A (11-20)-oriented surface of Ca1 Y3 [P-6m2] (3.6-Å-thick slab) was studied in HSE06 (remark: doubtful: the cells may differ in a second way, such as a distortion that only some of them made, so their differences needn't come from the stated change), where its work function equals 2.72 eV.